DFT results

InSb4Te7 (space group #164); r²SCAN+rVV10; bulk modulus: 33 GPa
Cu2FeAlO4 (space group #164); r²SCAN+U; bulk modulus: 170 GPa
ScGeTe (space group #129); r²SCAN+rVV10; bulk modulus: 71 GPa
Li4ZnP2 (space group #186); r²SCAN+rVV10; bulk modulus: 51 GPa